At the r²SCAN level, Mo replacing Si at the (011) twin boundary in NiSi with the MnP structure (solute on the Si site 1.5 Å away from the interface plane, boundary area of 0.66 nm² per solute atom) (remark: not checked against measurements) shows a segregation energy E_seg (zero: solute substituting in bulk NiSi, negative: bound) of 0.04 eV.
According to r²SCAN, phosphorus substituted on an Si site at the coincidence interface of Pnma NiSi(010) with Ta-terminated TaN(0001) in the WC structure (solute in place of Si, 3.0 Å away from the interface plane, areal density one solute per 1.42 nm², 5:19 cell matching, rotation angle 7.4°, TaN in-plane strains of 3.5% and -3%) (remark: not checked against measurements; an idealized interface, with no sites tried inside the TaN) has a segregation energy E_seg (zero: solute substituting in bulk NiSi, negative: bound) of -0.25 eV.
According to r2SCAN+rVV10, Pnma NiSi(010) ∥ bilayer graphene coincidence interface with P on an Ni site (one solute atom per 1.13 nm², matched at 4:21 surface cells, rotated by 12.6°, graphene strained by 2.4% and 1%) (remark: not checked against measurements; an idealized interface, with no sites tried inside the graphene) has an E_seg at the most stable segregation site, relative to a substitutional site in bulk NiSi (negative if bound) of -3.27 eV.